DFT results

Task: estimate the r2SCAN result for the 193Ir Mössbauer spectrum of Ag7IrF12 [P-1].
Answer: mean isomer shift against Ir metal -1.71 mm/s

Q: What does r2SCAN give for HfCoZnAl [F-43m]?
A: The absorption of a small sphere in water (400 to 700 nm) is 11 μm²/μm³ and the absorption of a small sphere in water (700 to 1350 nm) is 3.4 μm²/μm³.

Task: estimate the r2SCAN + spin-orbit coupling result for Ra3In2O5Br2 [I4/mmm].
Answer: valence spin splitting 0.00 meV, valence spin splitting coefficient α 0.00 eV Å, conduction spin splitting 0.00 meV and conduction spin splitting coefficient α 0.00 eV Å

Task: estimate the HSE06 result for RaCa2In6O12 [P-6].
Answer: theoretical least direct gap 3.53 eV, theoretical band gap with spin-orbit coupling 3.52 eV and theoretical least direct gap with spin-orbit coupling 3.54 eV

Q: What does HSE06 give for Cs3BiO4 [Imm2]?
A: The theoretical band gap is 3.64 eV.

Q: What does HSE06 give for Rb2Np3IrO12 [R-3m]?
A: The theoretical band gap is 0.98 eV.

Task: estimate the r2SCAN result for Mg2GeO4 [Pnma].
Answer: mean electron mass 0.41 m_e

Q: What does r2SCAN give for CsCl-type cobalt monosilicide [Pm-3m]?
A: The elastic constant (C11) is 324 GPa, the elastic constant (C12) is 162 GPa and the elastic constant (C44) is 101 GPa.